Computed values

According to DD-RSH-CAM, a substitutional Cl impurity at the N site in Si2CN4 (Aea2, orthorhombic) (site 8b, first coordination shell 1 × C, average site–C distance 1.21 Å) (remark: a further charge may be stable) has a q_max (stable charge states) of 2 e and a lowest value of q among the stable charge states of 0.00 e.
At the r2SCAN with HSE06 band edges level, interstitial Zn in 3C-SiC (F-43m) (remark: a further charge may be stable; a lower state may be missing) shows a q_max (stable charge states) of 2 e and a lowest value of q among the stable charge states of 0.00 e.
At the r2SCAN with HSE06 band edges level, a substitutional O impurity at the F site in α-CaF2 (remark: the carriers may be the host's own; a charge may not be stable; this method missed its lab check) shows a q_max (stable charge states) of 2 e.
According to DD-RSH-CAM, substitutional vanadium in Si-I (remark: a charge may not be stable; this method missed its lab check) has a q_max (stable charge states) of 1 e.
According to HSE06, a substitutional P impurity at the Te site in alpha-As2Te3 (C2/m, monoclinic) (4i Wyckoff site, 3 As neighbours, mean distance 2.80 Å) (remark: this method missed its lab check) has a q_max (stable charge states) of 0.00 e and a lowest value of q among the stable charge states of -1 e.
At the r2SCAN with HSE06 band edges level, Li on Mg's site in MgO (Fm-3m) (remark: a further charge may be stable; this method missed its lab check) shows a q_max (stable charge states) of 0.00 e and a lowest value of q among the stable charge states of -1 e.
According to r2SCAN with HSE06 band edges, a substitutional As impurity at the Li site in ferroelectric LiTaO3 (R3c, rhombohedral) (remark: a further charge may be stable) has a q_max (stable charge states) of 4 e and a lowest value of q among the stable charge states of 2 e.
According to HSE06, Sc on Ti's site in rutile TiO2 (P42/mnm) (remark: not checked against measurements) has a q_max (stable charge states) of 1 e and a lowest value of q among the stable charge states of -1 e.
According to DD-RSH-CAM, Ir on Ge's site in diamond-cubic Ge (Fd-3m) (remark: a charge may not be stable; a further charge may be stable; this method missed its lab check) has a q_max (stable charge states) of 1 e.
At the r2SCAN with HSE06 band edges level, Fe on Zr's site in monoclinic ZrO2 (P21/c) (remark: a further charge may be stable; this method missed its lab check) shows a q_max (stable charge states) of 2 e and a lowest value of q among the stable charge states of -2 e.
According to r2SCAN with HSE06 band edges, Li in an interstitial position in zincblende GeSi (remark: a lower state may be missing) has a q_max (stable charge states) of 1 e and a lowest value of q among the stable charge states of 0.00 e.
At the HSE06 level, interstitial Au in hexagonal La2O3 (P-3m1) (remark: a further charge may be stable; a lower state may be missing; this method missed its lab check) shows a q_max (stable charge states) of 3 e and a lowest value of q among the stable charge states of -1 e.
According to r2SCAN+rVV10 with HSE06 band edges, Ag in an interstitial position in hexagonal BN (remark: a lower state may be missing; a further charge may be stable) has a q_max (stable charge states) of 1 e and a lowest value of q among the stable charge states of -1 e.
At the r2SCAN+rVV10 with HSE06 band edges level, a substitutional Sb impurity at the Mo site in rhombohedral MoS2 (remark: this method missed its lab check) shows a q_max (stable charge states) of 0.00 e and a lowest value of q among the stable charge states of -1 e.
At the r2SCAN with HSE06 band edges level, Mn in an interstitial position in wurtzite GaN (P63mc, hexagonal) (remark: a lower state may be missing; a charge may not be stable) shows a q_max (stable charge states) of 3 e.
At the HSE06 level, Na on B's site in cubic BAs (F-43m) shows a q_max (stable charge states) of 1 e and a lowest value of q among the stable charge states of -2 e.
According to r2SCAN with HSE06 band edges, a substitutional Mg impurity at the Si site in alpha-Si3N4 (P31c, trigonal) (at the 6c position, 4 × N at ⟨d⟩ = 1.73 Å) (remark: a further charge may be stable) has a q_max (stable charge states) of 0.00 e and a lowest value of q among the stable charge states of -2 e.
At the DD-RSH-CAM level, a substitutional Ni impurity at the Al site in GaAl7N8 (Cm, monoclinic) (ordered-alloy cell, site 2a, N coordination number 4, mean interatomic distance to these N atoms 1.90 Å) (remark: this method missed its lab check) shows a q_max (stable charge states) of 1 e and a lowest value of q among the stable charge states of -1 e.
According to HSE06, a substitutional Rh impurity at the Hf site in monoclinic HfO2 (remark: the carriers may be the host's own; a charge may not be stable) has a q_max (stable charge states) of 3 e.
At the r2SCAN+rVV10 with HSE06 band edges level, P on O's site in alpha-SnO (P4/nmm) (remark: this method missed its lab check) shows a q_max (stable charge states) of 0.00 e and a lowest value of q among the stable charge states of -1 e.
At the DD-RSH-CAM level, Mo in an interstitial position in cadmoselite (CdSe) (remark: a lower state may be missing; a further charge may be stable; this method missed its lab check) shows a q_max (stable charge states) of 3 e and a lowest value of q among the stable charge states of 0.00 e.
At the HSE06 level, N on Te's site in ZnTe (F-43m) (remark: not checked against measurements) shows a q_max (stable charge states) of 0.00 e and a lowest value of q among the stable charge states of -1 e.
According to r2SCAN with HSE06 band edges, a substitutional Cr impurity at the Ga site in ZnInGaO4 (R3m, rhombohedral) (remark: a charge may not be stable; the carriers may be the host's own; this method missed its lab check) has a q_max (stable charge states) of 3 e.
According to HSE06, a substitutional La impurity at the Al site in alpha-Al2O3 (R-3c, rhombohedral) has a q_max (stable charge states) of 2 e and a lowest value of q among the stable charge states of 0.00 e.